- TS for gas-phase protolytic ligand exchange between Al(C<sub>2</sub>H<sub>5</sub>)<sub>3</sub> and CH<sub>3</sub>C(O)OH forming Al(CH<sub>3</sub>C(O)O)(C<sub>2</sub>H<sub>5</sub>)<sub>2</sub> with release of C<sub>2</sub>H<sub>6</sub>, reaction path with 2S+1 = 1: ωB97X-D3(BJ) length of the Al-C bond being cleaved 2.10 Å, Al-C Mayer bond order (breaking bond) 0.69, length of the H-O bond being cleaved 1.16 Å, H-O Mayer bond order (breaking bond) 0.57, r_Al–O (forming bond) 1.89 Å, Al–O Mayer bond order (forming bond) 0.63
- gas-phase silylation reaction Mo(N(CH<sub>3</sub>)<sub>2</sub>)4 + Si<sub>2</sub>H<sub>6</sub> → Mo(N(CH<sub>3</sub>)<sub>2</sub>)3(SiH<sub>3</sub>) + SiH<sub>3</sub>N(CH<sub>3</sub>)<sub>2</sub>: r2SCAN-D4//ωB97X-D3(BJ) (remark: not checked against measurements; a ground state's spin is unsure) heat of reaction ΔH at 298 K 1.9 kJ/mol
- MoO* dissociation to Mo* + O* on Si-precovered (14.8 nm⁻²) Si-terminated Mo<sub>3</sub>Si(110), 1.35 nm² surface supercell: optB88-vdW//rev-vdW-DF2 (remark: the same calculation in rev-vdW-DF2 missed its lab check on clean surfaces' barriers; the surface itself rearranges; an adsorbed state may be short-lived; the layer has a lower arrangement that the search missed; the barrier may be too high, as the path starts above the reactants' lowest state; the saddle has no imaginary mode on a rigid slab; a lower path, on which other bonds change too, may exist) energy barrier for the surface reaction from the adsorbed initial state 0.72 eV
- α-cristobalite SiO2(101) with 4.9 single silanols per nm², band of the antisymmetric C-H stretch of CH3 bonded to N (the lower in wavenumber of 2 such; 5 modes per cell) at the reacting site after the step La-O-H* + Hf(NMe2)4 → La-O-Hf(NMe2)3* + HNMe2 (earlier: LaCp3 binds at O-H and loses Cp as CpH, then H2O replaces the grafted group's Cp with OH, releasing CpH (twice)), 1.6 nm² cell: rev-vdW-DF2 (remark: such values missed their lab check in r2SCAN+rVV10; other bonds also changed, which the equation doesn't show; the product may have lower forms) intensity-weighted mean harmonic frequency 2882 1/cm
- non-crystalline InGaZnO<sub>4</sub> formed by cooling at 3 kelvin per picosecond, H on metal at interstitial H (charge -1): HSE06 on r2SCAN geometries (remark: such values missed their lab check, which had only other elements; a learned potential made the glass; most sites include a lasting rearrangement of the glass; most sites probably have a lower form) average of abs(C_Q) for hydrogen-2 over the 4 sites where it is bound to 1 In and 1 Ga 0.052 MHz
- reaction in water in which H<sub>2</sub>O<sub>2</sub>, acting with HCl, oxidizes the Ge–Si bond of Ge(OH)<sub>3</sub>-SiH<sub>3</sub> (a molecular model of SiGe), 3 extra explicit H2O, preassociated etchant at 1 mol/L, multistep oxidation: LC-ωPBE-D3(BJ)/SMD//B3LYP-D4 (remark: this method missed its lab check) relative Gibbs energy of the pre-reactive complex (25 °C, separated reactants as zero) 11.0 kJ/mol, Gibbs energy of the first intermediate relative to the separated reactants (with the bond broken and nothing in its place, 25 °C) 1.9 kJ/mol, ΔG(TS2) vs. separated reactants (Si–O formation, 2 H transfers, 25 °C) 35.4 kJ/mol, ΔG(INT2) vs. separated reactants (bond broken, site left vacant, 25 °C) 18.9 kJ/mol, ΔG<sub>IM3</sub> relative to the separated reactants, broken bond left unreplaced, 25 °C -2.6 kJ/mol, Gibbs energy of the fourth transition state relative to the separated reactants (Ge-O forms, O-O breaks and 2 H transfers, 25 °C) 87.8 kJ/mol
- Zn adatom on Al(100): transition-state theory on r2SCAN+rVV10 (remark: this method missed its lab check on barriers) jump rate per path along the easiest diffusion direction at 25 °C 0.54 s⁻¹, jump rate per path along the easiest diffusion direction at 100 °C 230 s⁻¹, jump rate per path along the easiest diffusion direction at 250 °C 230000 s⁻¹, jump rate per path along the easiest diffusion direction at 400 °C 1.1e+07 s⁻¹
- single layer of NbOI<sub>2</sub>-type NbOCl<sub>2</sub>, +4% uniaxial strain along the halogen-bridged axis, other axis clamped, relaxed from a polar start: r2SCAN (remark: not checked against measurements) lattice parameter along the metal-oxygen chain axis 3.881 Å, lattice constant along the halogen-bridged axis 6.981 Å, separation of the two outermost atomic planes 3.85 Å, Δd<sub>M</sub>–M, long minus short metal–metal distance across the halogen bridges 0.937 Å, 2D polarisation P<sub>∥</sub> parallel to the layer 148 pC/m, cation effective charge over the full polar displacement 9.7 e
- ferroelectric orthorhombic HfO<sub>2</sub>, complex formed by a Mg dopant on a Hf site and an O monovacancy (Mg<sub>Hf</sub>–V<sub>O</sub>), charge -1, spin 1/2, on the O site with 3 Hf at a mean 2.10 Å, about C1 symmetry, nucleus: Mg with 6 O at 2.10 to 2.47 Å, part of the defect, 3.95 Å from the atom with the most spin: DD-PBE0 on HSE06 geometries (remark: the electron may be partly the host's own; the isotropic part lacks core polarization) ²⁵Mg isotropic hyperfine coupling constant -13.4 MHz, axial component b of the ²⁵Mg hyperfine tensor (A<sub>∥</sub> = A<sub>iso</sub> + 2b) -0.92 MHz
- MgO, complex formed by a Ga dopant on a Mg site and a Li dopant on a Mg site (Ga<sub>Mg</sub>–Li<sub>Mg</sub>), charge -1, spin 1/2, about C2v symmetry, nucleus: Mg with 6 O at 2.02 to 2.11 Å, 4.36 Å from the atom with the most spin, mean of 2 alike: PBEsol on HSE06 geometries (remark: this charge is never the stable one; the isotropic part lacks core polarization) ²⁵Mg isotropic hyperfine coupling constant -9.32 MHz, axial component b of the ²⁵Mg hyperfine tensor (A<sub>∥</sub> = A<sub>iso</sub> + 2b) -0.28 MHz
- SiO<sub>2</sub> on polar GaN surfaces, Ga atom (bonded to 2 N at 1.95 to 1.99 Å and 1 O at 2.22 Å; bonded to the added O; 0.6 Å into the GaN from the interface at the Ga face (0001) of GaN) at an N vacancy with added O (charge 0; spin moment 1 μB; 1.4 Å into the GaN from the interface at the Ga face (0001) of GaN) in a stack: r2SCAN ΔSCF on HSE06 geometries (remark: atoms' shifts narrowly missed their lab check; one small model of the interface; the mean of any spin-split line) Ga 2p core-level shift relative to the mean binding energy inside defect-free GaN 0.27 eV
- Al(dmap)(CH3)2 adsorbed on Al-terminated θ-CuAl2(001) precovered with 3.3 dmap per nm², 1.83 nm² cell, dmap: 1-dimethylamino-2-propoxide: rev-vdW-DF2 max. Al-C bond length (adsorbate) 1.98 Å, maximum C–C bond distance in the adsorbate 1.55 Å, d(Al–O) in the adsorbate 1.77 Å, d(C–O) in the adsorbate 1.41 Å, d(Al–N) in the adsorbate 2.08 Å, max. C-N bond length (adsorbate) 1.50 Å
- Si, complex formed by Au at a substitutional site and Ga at a substitutional site (Au<sub>Si</sub>–Ga<sub>Si</sub>), charge 0, spin 1, about C3v symmetry, nucleus: Au with 3 Si at 2.42 Å and 1 Ga at 2.66 Å, part of the defect and with the most spin: HSE06 (remark: transition-metal guests' couplings missed their lab check; the ground state is unsure; the orbital term is left out, and may be large) A(¹⁹⁷Au) principal value (smallest in magnitude) -39.4 MHz, principal component of the ¹⁹⁷Au HFC tensor with the middle absolute value -39.4 MHz, principal component of the ¹⁹⁷Au HFC tensor with the largest absolute value -71.0 MHz, core-polarization contribution to the isotropic ¹⁹⁷Au hyperfine coupling -3.75 MHz
- gas-phase dissociation MnCp(C2Me2)(CO)⁺ → Mn(C2Me2)(CO)⁺ + Cp, C2Me2: 2-butyne: ωB97M-V//ωB97X-D3(BJ) (remark: not checked against measurements; a ground state's spin is unsure) E<sub>diss</sub> at 0 K 2.71 eV
- amorphous GeSe, reaction Ge-Ge + HF → Ge-F + H-Ge of one molecule with one Ge-Ge bond, at one 2.5 Å bond picked as typical, with the attacked Ge bonded to 2 Se and 2 Ge, and the leaving Ge to 2 Se and 2 Ge at angles of 92°, 99° and 144° to the bond: PBE0-D3(BJ) on r2SCAN+rVV10 geometries (remark: barely checked against measurements; a learned potential made the glass; probably about 0.2 eV too low, to judge by coupled cluster on molecules) transition-state energy relative to the gas-phase molecule and pristine glass 1.71 eV, activation energy E<sub>a</sub> from the lowest-energy pre-reaction state at the bond 2.14 eV
- a-In–Ga–Zn–O with cation ratio In:Ga:Zn = 10:1:1, O atom (bonded to 2 In and 1 Zn; 3.59 Å from the defect) at an O vacancy with one H 2.3 Å away (charge -1; as H on metal; the missing O was bonded to 3 In; the metals nearest to the vacant site are In at 1.5 Å, In at 1.9 Å, In at 2.3 Å, In at 3.1 Å and In at 3.5 Å): LAK on r2SCAN geometries (remark: such values missed their lab check; a learned potential made the glass; it may ionize in a larger cell; metals trap two of the electrons, and in HSE06 such forms are almost never as stable as charge +1) ¹⁷O QCC (C_Q) 3.55 MHz
- B<sub>2</sub>Nb (P6/mmm, No. 191), Bi diffusion by exchange with a vacancy, substitutional on the Nb site, paired with V_Nb: r2SCAN Bader charge of Bi in the lowest-energy configuration 1.04 e, m_Bi, lowest-energy state 0 μ_B, ΔV<sub>rel</sub> (ground state) 7.2 Å^3, minimum Bi-B distance in the ground state 2.39 Å, minimum Bi-Nb distance in the ground state 2.99 Å
- Al<sub>3</sub>Ru<sub>2</sub> (I4/mmm, No. 139), Ga dopant on an Al site (Ga<sub>Al</sub>), lowest-energy inequivalent site, rich limits bounded by the elemental phases or spontaneous vacancy formation, competing compounds not considered: PBEsol on r2SCAN geometries (remark: not checked against measurements) dissolution energy of Ga from bulk Ga (Ru-rich) -0.64 eV, dissolution energy of Ga from bulk Ga (Al-rich) 0.48 eV
- a single Ru adatom at a B step (with a triangular microfacet) of Hf(0001): transition-state theory on RPBE with PBEsol's prefactor (remark: the same calculation in r2SCAN+rVV10 missed its lab check on barriers; the adatom is metastable, as it's lower once it enters or rearranges the surface) jump rate per path parallel to the step at its foot, 25 °C 2.6e+10 s⁻¹, jump rate per path parallel to the step at its foot, 100 °C 6.5e+10 s⁻¹
- NTi (Fm-3m, No. 225), ordered substitutional alloy with W occupying 1/8 of the Ti sites, neutral Ti7WN8 cell of symmetry Fm-3m: RPBE average lattice constant a (per host unit cell) 4.282 Å
- orthorhombic (Pca2_1) Hf<sub>0.5</sub>Zr<sub>0.5</sub>O<sub>2</sub>(001) ferroelectric capacitor with Ti-terminated TiN(111) electrodes at zero bias, 8 cation planes thick, ordered alloy, rock-salt TiN strained to fit the film, abrupt single-domain model, polarization counted from cubic fluorite, polarized from bottom to top, with one added H atom in the top electrode, one per 79 Å², neutral cell, planes counted from the interface that the polarization points away from: r2SCAN+rVV10 (remark: not checked against measurements; the film became distorted at an interface) mean QTAIM charge of the cations in cation plane 7 2.54 e, mean QTAIM charge of the cations in cation plane 8 1.96 e
- sphalerite-type ZnO with Mn occupying 8.33% of the cation sublattice, fully relaxed, single Zn<sub>44</sub>Mn<sub>4</sub>O<sub>48</sub> SQS: HSE06 on r2SCAN+rVV10 geometries (remark: not checked against measurements; a structure has almost no gap, so the k-mesh may be too coarse) energy difference from the wurtzite phase, E − E<sub>wurtzite</sub> 23.0 meV per formula unit
- gas-phase proton-transfer ligand exchange between Si(CH<sub>3</sub>)<sub>3</sub>(N(CH<sub>3</sub>)<sub>2</sub>) and PH<sub>3</sub> forming CH<sub>3</sub>Si(CH<sub>3</sub>)<sub>2</sub>PH<sub>2</sub> + HN(CH<sub>3</sub>)<sub>2</sub>: PW6B95-D3(BJ)//ωB97X-D3(BJ) heat of reaction ΔH at 298 K 33.2 kJ/mol
- ZB ZnS(110) at a coverage of 1 H<sub>2</sub>S per top-layer Zn (2/3 as H<sub>2</sub>S*, 1/3 as SH* + H*), gain peak (mostly the S-H stretch of weakly hydrogen-bonded SH2 bonded to Zn; the higher in wavenumber of 2 such) in the infrared difference spectrum (after less before, reacting groups only, field normal to the surface, 20 cm-1 line width) of the step S-H* + MoO2Cl2 → S-MoO2Cl* + HCl, 1.2 nm² supercell: r2SCAN+rVV10 (remark: the product may have lower forms) ν̃_harm 2486 1/cm
- vapor-phase conversion of ZrCl<sub>4</sub> and Ga(CH<sub>3</sub>)<sub>3</sub> into Zr(CH<sub>3</sub>)Cl<sub>3</sub> and Ga(CH<sub>3</sub>)<sub>2</sub>Cl by exchange of ligands: collision-limit rate theory on r2SCAN-D4//ωB97X-D3(BJ) (remark: not checked against measurements; no saddle was found, and the real rate may be far lower) decadic logarithm of an upper limit on the reaction rate constant in cm³ per molecule per second at 100 °C in the high-pressure limit -13.5, decadic logarithm of an upper limit on the reaction rate constant in cm³ per molecule per second at 200 °C in the high-pressure limit -12.4, decadic logarithm of an upper limit on the reaction rate constant in cm³ per molecule per second at 300 °C in the high-pressure limit -11.6, decadic logarithm of an upper limit on the reaction rate constant in cm³ per molecule per second at 400 °C in the high-pressure limit -11.1
- OZn, complex formed by an Ag dopant on a Zn site and a Sn dopant on a Zn site (Ag<sub>Zn</sub>–Sn<sub>Zn</sub>), charge +2, spin 1/2, about C1 symmetry, nucleus: O with 3 Zn at 1.98 Å and 1 Ag at 2.15 Å, 2.15 Å from the atom with the most spin: PBEsol on HSE06 geometries isotropic hyperfine parameter a for ¹⁷O -28.3 MHz, anisotropic part b of the ¹⁷O hyperfine interaction (A∥ = a<sub>iso</sub> + 2b) -28.6 MHz, ¹⁷O NQCC -2.88 MHz, net unpaired spin inside the atomic Voronoi polyhedron 0.180 electrons
- the gas-phase ion-pair formation e⁻ + Mn(CF3)(CO)5 → Mn(CF3)(CO)4⁻ + CO⁺ + e⁻: ωB97M-V//ωB97X-D3(BJ) (remark: not checked against measurements; far from the other functionals) reaction threshold energy from thermochemistry at 0 K 13.31 eV
- substitutional Rh on one Al site 5.4 Å below the Al-terminated Al<sub>3</sub>Ti(110) surface: rev-vdW-DF2 (remark: this method missed its lab check on pure metals) ΔE<sub>sub</sub> (Rh from Rh(s), Al to Al(s)) -0.27 eV
- hexagonal La<sub>2</sub>O<sub>3</sub> (P-3m1, No. 164), complex formed by a Si dopant on a La site and a Zr dopant on a La site (Si<sub>La</sub>–Zr<sub>La</sub>), charge +2, C1 but nearly Cs symmetry, further mode above the host's phonon bands: the only one, largest on an O with 1 Zr, 3 La and 3 O as neighbours: r2SCAN ν<sub>harm</sub> 586 1/cm
- amorphous In-Ga-Zn oxide (In:Ga:Zn = 1:4:1), O atom (bonded to 2 Ga and 1 Zn; 3.94 Å from the defect) at interstitial H (charge +1; as a hydroxyl; nearest metals Ga at 2.3 Å, Ga at 2.4 Å, Zn at 2.5 Å, Zn at 2.6 Å and Ga at 3.1 Å): r2SCAN (remark: not checked against measurements; a learned potential made the glass; without the cell's charged background, about 0.2 eV higher per unit of positive charge; with the core hole its sign may differ) O 1s XPS binding energy shift (initial-state approximation) referenced to the mean of all O sites in the defect-free film -0.74 eV, O 1s binding energy shift in the initial-state approximation, relative to the same atom without the defect 0.08 eV
- cubic Y2O3 (Ia-3), Si on Y's site next to a vacancy of O, charge +2, spin 1/2, on the Y site with 6 O at a mean 2.28 Å, about C1 symmetry, nucleus: Si with 4 O at 1.68 to 1.69 Å, part of the defect, 3.74 Å from the atom with the most spin: PBEsol on HSE06 geometries net unpaired spin inside the atomic Voronoi polyhedron 0.010 electrons
- elementary step Ni(PF<sub>3</sub>)<sub>4</sub>* → Ni(PF<sub>3</sub>)<sub>3</sub>* + PF<sub>3</sub>* on NiAl(110) (Al/Ni termination) precovered with 2.4 CH<sub>3</sub> per nm², 1.64 nm² surface supercell: harmonic transition-state theory on r2SCAN+rVV10//rev-vdW-DF2 (remark: the same calculation in rev-vdW-DF2 missed its lab check on clean surfaces' barriers; may be too fast, as any rise to the separated fragments isn't counted) log10 k<sub>fwd</sub> (s⁻¹) at 200 °C -2.0, log10 k<sub>fwd</sub> (s⁻¹) at 300 °C 0.7, log10 k<sub>fwd</sub> (s⁻¹) at 400 °C 2.6, log10 of the unblocked reaction probability per gas-surface encounter at 300 °C (no blocking by the layer) -11.1